Simulation summary

According to HSE06, V_P near the interface of an Al$_{2}$O$_{3}$ layer on the In-terminated InP(001) surface (2.0 Å into the InP from interface 1, the upper cation-terminated (001) face of InP against Al$_{2}$O$_{3}$, site bonded to 4 In) (remark: one site in one model; includes a wider rearrangement of the stack; not converged with the cell's size; a charge may be bound only by the small cell; this method missed its lab check; includes rebonding) has a position of the vertical 0 → -1 level above the top of the valence band of InP of 1.79 eV, an E$_{relax}$ after vertical transition (0 → -1) of 0.53 eV, a position of the vertical -1 → 0 level above the top of the valence band of InP of 0.35 eV, an E$_{relax}$ after vertical transition (-1 → 0) of 0.91 eV and a mass-weighted displacement ΔQ between charge states 0 and -1 of 12.9 amu^½ Å.